First-principles data

| Formula | Case | Functional | Remark | Result |
|---|---|---|---|---|
| (101) face of alpha-cristobalite SiO2 carrying 4.9 hydroxyls per square nanometre as single silanols | N atom (in C8H22HfN3; bonded to 2 H and Hf; accepting an H bond from O) of the adsorbed product of the step O-Hf(NEt2)3* + NH3 → O-Hf(NH2)(NEt2)2* + HNEt2 (earlier: Hf(NEt2)4 binds at O-H and loses NEt2 as HNEt2), coverage 0.61 per nm² | r²SCAN+rVV10 | the product may have lower forms | bond length N-H 1.01 Å; bond length N-Hf 2.10 Å; hydrogen-bond length from H to its acceptor (accepted from O) 1.68 Å; height above the adsorbate-free surface's top heavy atom 1.5 Å |
| amorphous InGaZnO4 | H atom (neighbours Zn at 1.62 Å (which has 3 O), Zn at 1.75 Å (4 O); nearest O at 2.34 and 2.60 Å) at interstitial H (charge -1; as H on metal; nearest metals Zn at 1.6 Å, Zn at 1.8 Å, Ga at 2.6 Å, Zn at 2.7 Å and In at 3.2 Å) | HSE06 on r²SCAN geometries | such values missed their lab check, which had only other elements; a learned potential made the glass; usually not the lowest form at this charge | quadrupole coupling C_Q of ²H 0.067 MHz; field-gradient asymmetry η 0.36 |